Task: estimate the HSE06-D3(BJ) on r2SCAN+rVV10 geometries result for one Br atom on a free-standing trigonal-prismatic (1H) WS2 monolayer with one missing S in each face at the closest possible spacing (where it lands).
Answer: total magnetic moment μ_tot (spin contribution) 1 Bohr magnetons and calculated Γ-point band gap (79-atom sheet supercell) 1.06 eV

Q: What does r2SCAN-D4//ωB97X-D3(BJ) give for the gas-phase ion-pair formation e⁻ + TeH(OtBu) → Te(OtBu)⁺ + H⁻ + e⁻ (remark: not checked against measurements)?
A: The thermochemical threshold Eth(0 K) is 9.65 eV.

Q: What does r2SCAN+rVV10 give for perovskite BaZrO3 with 1 Zn for Zr and 2 Nb for Zr in 8 formula units (lowest arrangement found, stress-free, space group P4/m, pseudocubic axes a ≤ b ≤ c) (remark: this method missed its lab check; its symmetry isn't settled)?
A: The soft-mode frequency (E ∥ a) is 109 cm⁻¹, the soft-mode wavenumber along b is 77 cm⁻¹, the soft-mode frequency ωs in the c direction is 77 cm⁻¹, the soft-mode share of the a-axis lattice permittivity is 0.42, the Δε_soft/ε_ion along b is 0.23 and the proportion of the ionic dielectric response along c arising from the soft phonon is 0.23.

Task: estimate the RPBE on rescaled r2SCAN geometries result for a freestanding 3.1-nm-thick (0001)-oriented thin film of Al3Pd2 (P-3m1, trigonal) (30 atomic layers, both faces Al-terminated and cut 1.02 Å above the next Pd layer).
Answer: Fermi-level DOS per atom 0.269 states/(eV atom)

Task: estimate the r2SCAN result for the (P_In–Be_In) defect complex in zinc-blende InP (charge +1).
Answer: Bader charge of one In atom 6.2 Å from the defect center 0.82 e

Task: estimate the r2SCAN+rVV10 result for a free-standing (111) film of 5 cation layers cut from non-polar orthorhombic (Pbcn) ZrO2 (indexed on a 5.0 × 5.6 × 5.2 Å cell, with 1 HF taken up on each face per 48 Å² cell) (remark: not checked against measurements; the Pbcn crystal isn't quite a minimum; it may have no barrier to the lower form; sensitive to the arrangement of H; only metastable).
Answer: mean bond length of F bound to 1 cation (at the face with the higher vacuum level) 1.98 Å, mean Bader charge of F bound to 1 cation (at the face with the higher vacuum level) -0.74 e, mean bond length of oxygen with 2 cation neighbours on the face of higher vacuum level E_vac 2.02 Å, Bader charge averaged over O atoms bound to 2 cations on the face of higher vacuum level -1.27 e, mean bond length of oxygen with 3 cation neighbours on the face of higher vacuum level E_vac 2.15 Å and Bader charge averaged over O atoms bound to 3 cations on the face of higher vacuum level -1.32 e

Q: What does rev-vdW-DF2 give for the sublimation Hf2(C6H15NSi)2(NMe2)4(s) → Hf2(C6H15NSi)2(NMe2)4(g) (C6H15NSi has SMILES CC[Si]([N-2])(CC)CC) (molecular crystal, space group P21/c, 2 formula units per primitive cell, hypothetical packing copied from the Ti analogue) (remark: this method missed its lab check on differences between like compounds)?
A: The vibrational zero-point energy of the vapour relative to the solid is -2.8 kJ/mol.

Q: What does r2SCAN give for a Zn atom (bonded to 4 O; 3.20 Å from the defect) at interstitial H (charge -1; as H on metal; nearest metals Zn at 1.7 Å, Zn at 1.8 Å, Zn at 2.9 Å, Zn at 3.0 Å and Ga at 3.1 Å) in non-crystalline Ga-Zn oxide of metal composition Ga:Zn = 1:5 (remark: such values missed their lab check; a learned potential made the glass; usually not the lowest form at this charge)?
A: The ⁶⁷Zn quadrupolar coupling constant C_Q is -27.2 MHz and the asymmetry parameter η of the electric field gradient tensor is 0.72.

Q: What does HSE06 give for the (V_O–S_O) defect complex in monoclinic HfO2 (charge -1, spin 1/2, on the O site with 3 Hf at a mean 2.08 Å and the O site with 3 Hf at a mean 2.08 Å, about C1 symmetry, nucleus: S with 4 Hf at 2.37 to 3.03 Å and 1 O at 2.72 Å, part of the defect, 2.37 Å from the atom with the most spin) (remark: this charge is never the stable one; the isotropic part lacks core polarization)?
A: The isotropic hyperfine parameter a for ³³S is -3.18 MHz and the uniaxial hyperfine constant (A∥ − a)/2 of sulfur-33 is 0.68 MHz.

Q: What does HSE06 give for the (V_O–Be_Ga) defect complex in β-Ga2O3 (charge 0, spin 1/2, on the Ga site with 4 O at a mean 1.84 Å and the O site with 3 Ga at a mean 1.91 Å, about Cs symmetry, nucleus: Ga with 4 O at 1.83 to 1.88 Å, 3.42 Å from the atom with the most spin) (remark: this charge is never the stable one)?
A: The ⁶⁹Ga quadrupolar coupling constant CQ is 16.7 MHz, the ηQ is 0.53, the site spin magnetisation (Voronoi-cell integration) is 0.015 electrons, the atomic s spin population ρs (PAW sphere) is 0.007 electrons, the atomic p spin population ρp (PAW sphere) is 0.006 electrons and the d-orbital spin population in the atom's PAW sphere is 0.001 electrons.

Q: What does rev-vdW-DF2//r2SCAN+rVV10 give for the reaction SiH2CH3* + H* → SiH2* + CH4(g) (elimination from an adsorbed fragment; the group's CH3 leaves with the other site's H) at two neighbouring rebonded atoms at a step's foot (Si-SiH2CH3 and Si-H) on otherwise H-covered Si(001)-2×1 with rebonded SB steps (4.73 nm² cell) (remark: not checked against measurements; other bonds change too; the path's product lies well above the lowest)?
A: The ΔE to the non-interacting products (reaction energy) is 1.30 eV, the ΔE(ads. products), pre-desorption reaction energy is 1.16 eV and the product desorption energy is 0.15 eV.

Q: What does r2SCAN with semicore states give for an O atom (bonded to 2 Ga and 1 Zn at 1.82 to 2.00 Å) in amorphous In-Ga-Zn oxide (In:Ga:Zn = 1:2:1) (defect-free, quenched sample 6) (remark: such values missed their lab check; a learned potential made the glass)?
A: The electric quadrupole coupling constant C_Q of the O-17 nucleus is 4.95 MHz.

Task: estimate the result of a mean-field microkinetic model on optB88-vdW//rev-vdW-DF2 (worse than guessing on published processes) for thermal ALD of HfSi on Si-terminated HfSi(210) (axes b < c < a) from HfBr4, then SiH3CH3 (doses: 10 Pa for 2 s then 100 Pa for 10 s, with 5 s purges) (remark: this model missed its lab check; saturation is unsure, as dense layers rebuild the surface; no growth of HfSi, with solid SiC favoured; that may be false, as this functional puts deposition too far uphill).
Answer: net areal density of Hf atoms added per cycle at 200 °C 0.00 atoms/nm², net areal density of Si atoms added per cycle at 200 °C 0.00 atoms/nm², net areal density of Hf atoms added per cycle at 300 °C 0.00 atoms/nm², net areal density of Si atoms added per cycle at 300 °C 0.00 atoms/nm², net areal density of Hf atoms added per cycle at 400 °C 0.00 atoms/nm² and net areal density of Si atoms added per cycle at 400 °C 0.00 atoms/nm²

Q: What does HSEsol give for the point defect Sr_La in rhombohedral AlLaO3 (in its lowest form at each charge) (remark: rough, as the host's stress is far from linear; not checked against measurements)?
A: The dε(+1/0)/dP, referenced to the VBM is -4 meV/GPa and the pressure coefficient of EC − ε(+1/0) is -7 meV/GPa.

Task: estimate the HSE06 result for the (V_P–Mg_Ga) defect complex in zinc-blende GaP (charge -3, spin 1/2, about Cs symmetry, nucleus: Ga with 4 P at 2.35 to 2.38 Å, 4.17 Å from the atom with the most spin, mean of 2 alike) (remark: the isotropic part lacks core polarization).
Answer: ⁶⁹Ga A-tensor eigenvalue of least magnitude 122 MHz, ⁶⁹Ga principal hyperfine coupling constant (second largest in magnitude) 124 MHz and largest-magnitude principal value of the ⁶⁹Ga hyperfine tensor 143 MHz

Q: What does rev-vdW-DF2 give for AlI(ads) on Ni2Al3(10-11) with Al termination (remark: this method missed its lab check)?
A: The adsorption energy E_ads (negative = bound) is -2.33 eV and the E_f [reference phases: Al(s), HI(g), H2(g)] is -1.84 eV.